Computed values

Formula  Space group  Method  Result
SrAuZn2Sn  Imm2  DFT-r2SCAN  atomic volume 22.4 Å³ per atom
ordered Mg0.8Zn0.2  I4/m  DFT-r2SCAN  shear modulus 11.9 GPa; Young's modulus 32.7 GPa; negative ratio of transverse to axial strain 0.37; D_calc 2.63 g/cm3; bulk modulus of elasticity 42.9 GPa; universal anisotropic index 42